Within HSE, As1 Ga2 In3 P4 [Imm2] (-1.5% biaxial strain in the (001) plane, other dimensions held) (remark: without LO-TO splitting) is found to have a maximum zone-center phonon frequency (no LO-TO splitting) of 369 1/cm.